DFT results

* O$_{6}$Si$_{2}$Ti in C2: PBEsol+U SiO$_{2}$–TiO$_{2}$ mixing energy (P3221 endmembers as reference) 0.846 meV atom⁻¹